compound & symmetry & functional & result \\
\hline
Ti2VAu & Ama2 & HSE06 hybrid DFT & volume 15.5 Å³ per atom \\
Zn4PbS3Se2 & #44 & Hartree-Fock & computed lowest direct band-gap energy E_dir 7.205 eV \\